| Crystal | System | Theory | Remark | Result |
|---|---|---|---|---|
| clean β-Ga₂O₃(010) | ordered monolayer of the amine C12H27N (R-NH2 → RNH2*, R = dodecyl), surface density 1.46 molecules per nm², 1 in each cell | BEEF-vdW on rev-vdW-DF2 geometries | this kind of calculation missed its lab check; such changes were mostly too negative | coating-induced vacuum level shift without band bending -0.91 eV |
| aq. Br₂ oxidation of InCl₂(H₂O)-PH₂ (In-P bond, InP cluster model) | 3 extra explicit H2O, [etchant] = 1 M, multistep oxidation pathway | ωB97M-V/SMD//B3LYP-D4 | this method missed its lab check; rough, as its top isn't a saddle; the metal has fewer neighbors than in many solids, so may react far more easily than its film; the metal may hold too few waters; ωB97M-V's barriers on metals are below measured ones | effective activation Gibbs energy at 25 °C (maximum rise above the lowest preceding minimum, reactants included) 17.8 kJ/mol; log10(k_Eyring/s⁻¹) per bond at 25 °C with 1 mol/L etchant 9.7 |
| monoclinic hafnia | Li–Al complex (Liᵢ–Al_Hf), charge 0, atom: Al with 5 O at 1.82 to 2.01 Å and 1 Li at 2.37 Å, part of the defect | HSE06 ΔSCF on r2SCAN geometries | such values missed their lab check, which had only other elements | Al 2p core-level binding energy shift relative to substitutional Al on the Hf site in charge state -1 0.08 eV |
| the reaction Ir(CH2CHCH2)* → Ir(CH2CCH2)* + H* on Ir(111) precovered with 5.8 N per nm² | 1.03 nm² cell | RPBE//rev-vdW-DF2 | this method puts whole depositions too far uphill | ΔEr (each adsorbed species calculated separately) 0.97 eV |
| a 6-atom Al cluster on monolayer MoTe2 | lowest heaped or upright form | r2SCAN+rVV10 | - | d_min(Al-Al) in the cluster 2.56 Å; closest contact with a surface Te atom 2.94 Å; Bader charge transfer from the cluster to the support (positive when the cluster loses electrons) 0.72 e; net spin magnetisation of the cluster by Hirshfeld partitioning 0.0 Bohr magnetons; E_adh (vs. isolated cluster at its as-adsorbed geometry, positive if bound) 2.06 eV |
| polar orthorhombic (Pca21) HfO2 with La on 6.25% of the cation sites and compensating vacancies on 1.56% of the O sites | (111) film at +3% biaxial strain, one quasi-random Hf30La2O63 cell, uniform polarization reversal with oxygen crossing the cation planes, through Pbcm | PBEsol | not checked against measurements | switching barrier Eb 166.1 meV per formula unit; E_reversed − E_initial (dopants fixed in place) -1.8 meV per formula unit; spontaneous polarisation along c, taken as half the switched charge 74.2 μC/cm2 |
| SiO₂(101) (α-cristobalite, 4.9 single silanols/nm²) | band of the O-H stretch of weakly hydrogen-bonded OH bonded to Si (the lower in wavenumber of 2 such; 2 modes per cell) at the reacting site before the step O-H* + HfI4 → O-HfI3* + HI, 1.6 nm² per periodic cell | PBEsol | such values missed their lab check in r2SCAN+rVV10 | intensity-weighted centroid of the harmonic frequencies 3492 cm^-1 |
| amorphous In-Ga-Zn oxide (In:Ga:Zn = 5:1:3) | H atom (neighbours In at 1.84 Å (which has 4 O), In at 1.91 Å (5 O); nearest O at 2.52 and 2.77 Å) at an O vacancy with one H 2.4 Å away (charge 0; as H on metal; the missing O was bonded to 2 In, 1 Ga and 1 Zn; the metals nearest to the vacant site are In at 2.0 Å, In at 2.0 Å, In at 2.6 Å, In at 3.3 Å and Ga at 3.5 Å) | HSE06 on r2SCAN geometries | a learned potential made the glass; the structure isn't a minimum in HSE06; it may ionize in a larger cell; this form is never the stable one in HSE06 | s-projected atomic spin population (PAW sphere) 0.006 electrons |
| amorphous Al2O3 on amorphous InGaZnO4 | O atom (bonded to 3 Al at 1.80 to 1.98 Å; 4.7 Å from the defect's centre; 1.2 Å into the amorphous Al2O3 from the interface) at an O vacancy (charge +2; 2.0 Å into the amorphous Al2O3 from the interface) in a stack | HSE06 ΔSCF | atoms' shifts narrowly missed their lab check; one small model of the interface; includes a wider rearrangement of the stack; not converged with the cell's size | O 1s core-level shift with respect to the mean binding energy in the interior of a-Al₂O₃ without the defect 0.76 eV |
| A-lanthana | H–Al complex (Hᵢ–Al_La), charge 0, spin 1/2, about C1 symmetry, nucleus: O with 4 La at 2.33 to 2.39 Å, 2.39 Å from the atom with the most spin | HSE06 | this charge is never the stable one; the cell is far too small for this state | a_iso(¹⁷O) -2.23 MHz; ¹⁷O anisotropic hfi parameter (A∥ − a)/2 -4.01 MHz; CQ(¹⁷O) 0.91 MHz; nuclear quadrupole coupling asymmetry η 0.49; site spin magnetisation (Voronoi-cell integration) 0.076 electrons; p contribution to the site's PAW-sphere spin magnetisation 0.015 electrons |
| nitrogen interstitial close to the SiO₂/Si₃N₄ interface | in a-SiO₂, 1.1 Å from interface 2, nearest neighbours 1 N + 1 Si (q = +1) and 3 Si (q = -3) | TASK | one site in one model; one charge is only metastable; the same calculation in HSE06 missed its lab check | (0/-1) charge transition level above the VBM of amorphous Si₃N₄ -0.14 eV |
| tetragonal PTO | Au substituting for Pb (Au_Pb) | HSE06 | - | d_min(Au–O), q = +1 1.96 Å; off-center distance of the Au dopant, charge state +1 1.33 Å; d_min(Au–O), q = -1 2.62 Å; off-center distance of the Au dopant, charge state -1 0.09 Å |
| a single Co adatom on Cu(100) with Pt in a quarter of its top layer | - | r2SCAN+rVV10 | not checked against measurements; the added element's arrangement is assumed | lowest hopping diffusion barrier 0.654 eV; Ea (exchange mechanism, adatom with surface atom) 0.987 eV |
| In-Zn-O in the amorphous phase (In:Zn at. ratio 2:1) | In atom (bonded to 5 O; 3.75 Å from the defect) at interstitial H (charge -1; as a hydroxyl; nearest metals In at 2.4 Å, In at 2.7 Å, In at 2.7 Å, In at 3.3 Å and In at 3.4 Å) | LAK on r2SCAN geometries | such values missed their lab check, which had only other elements; a learned potential made the glass; it may ionize in a larger cell; metals trap two of the electrons, and in HSE06 such forms are almost never as stable as charge +1; the sign means little, as η is near 1 | ¹¹⁵In quadrupolar coupling constant C_Q -226 MHz |
| Zn adatom on free-standing monolayer 2H-MoS₂ | - | HSE06 | not checked against measurements | E_f (q = 0) vs. hcp Zn 1.15 eV |
| atomic nitrogen adsorbed on the Ge(100)-(2×1) surface with one SH and one H per dimer, all SH groups on the same side of the dimer row | surface coverage 0.78 /nm² | rev-vdW-DF2//r2SCAN+rVV10 | not checked against measurements; at best metastable, as a reacted form is lower in r2SCAN+rVV10; a bond of the surface opens | electronic adsorption energy ΔE_ads, exothermic negative -3.65 eV; adsorption energy with respect to 1/2 N₂(g) 1.51 eV |
| In-Ga-O in the amorphous phase (In:Ga at. ratio 2:1) | O atom (bonded to 2 In and 1 Ga; 3.23 Å from the defect) at interstitial H (charge +1; as a hydroxyl; nearest metals In at 2.3 Å, In at 2.5 Å, In at 2.8 Å, In at 2.8 Å and In at 2.8 Å) | r2SCAN | such values missed their lab check; a learned potential made the glass | C_Q (e²qQ/h) of ¹⁷O 3.68 MHz; asymmetry parameter of the nuclear quadrupole interaction 0.42 |
| reaction Cu(P(CH3)3)(Cp)* → Cu(Cp)* + P(CH3)3* on Al-terminated θ-CuAl2(001) precovered with 6.6 CH3 per nm² | slab cell with a surface area of 1.83 nm² | rev-vdW-DF2 | the surface itself rearranges; the layer rearranges into a higher form than its reference, and a lower one may exist | copper-phosphorus distance in the activated complex (bond being broken) 2.79 Å; modulus of the imaginary harmonic frequency of the transition structure on a rigid slab 57 cm^-1; q_Bader(ads) at the TS -0.89 e; zero-point energy correction to the forward activation energy -0.02 eV |
| unmodified platinum (111) | ordered monolayer of the carboxylic acid C3H6O2 (R-COOH → RCOO* + ½ H2, R = ethyl), surface density 3.75 molecules per nm², 1 in each cell | optB88-vdW on rev-vdW-DF2 geometries | not checked against measurements; noisy by about 0.05 eV | surface work function prior to functionalisation 6.00 eV |
| aqueous cleavage of the Si-O bond of Si(NH2)2(OH)-OSiH3 (a cluster model of silicon oxynitride) by HO2⁻ (keeping its O-O bond) | explicit solvation by 3 further H2O, 1 mol dm⁻³ etchant, by an associative mechanism | r2SCAN-D4/SMD//B3LYP-D4 | this method missed its lab check | free energy of adduct intermediate IM3 with respect to the isolated reactants at 25 °C 3.5 kJ/mol; ΔG_TS4 relative to the sum of the isolated reactants (Si-O scission, T = 25 °C) 40.7 kJ/mol; ΔG(separated reactants → product complex) at 25 °C -1.2 kJ/mol |
| N₂H₄(ads) on C₂H₅-precovered Ru(0001) with a C₂H₅ areal density of 5.9 × 10^14 cm⁻² | slab cell with a surface area of 1.02 nm² | rev-vdW-DF2 | this method missed its lab check on clean surfaces | adsorbate binding energy (negative = attractive) -0.52 eV; ΔE_ads relative to the clean surface (positive = weaker adsorption) 1.22 eV |
| AlH3I adsorbed on Al/Cu-terminated η2-CuAl(001) (axes b < c < a) | - | rev-vdW-DF2 | - | net adsorbate charge (Bader partitioning of the electron density) -1.18 e; work function shift on adsorption at 1 adsorbate per 1.23 nm² 0.72 eV; highest unscaled harmonic adsorbate frequency ω_max 1538 cm^-1 |
| amorphous In-Ga-Zn-O (In:Ga:Zn = 1:3:2) | In atom (bonded to 6 O; 2.78 Å from the defect) at an O vacancy (charge +2; the missing O was bonded to 1 In, 2 Ga and 1 Zn; nearest metals In at 2.1 Å, Zn at 2.3 Å, Ga at 2.4 Å, Ga at 2.4 Å and In at 2.8 Å) | LAK on r2SCAN geometries | such values missed their lab check, which had only other elements; a learned potential made the glass | ¹¹⁵In quadrupolar coupling constant C_Q 301 MHz |
| the reaction H2* → 2 H* on Rh(211) precovered with 2.2 (EtCp) per nm² | 1.78 nm² cell | r2SCAN+rVV10//rev-vdW-DF2 | the same calculation in rev-vdW-DF2 missed its lab check on clean surfaces' barriers; it may split as it lands; the layer rearranges into a higher form than its reference, and a lower one may exist; the search may have missed a lower arrangement of the layer; the slab's lower magnetic state isn't used; the top lies below the separated reactants or products | activation energy from the adsorbed reactant -0.08 eV |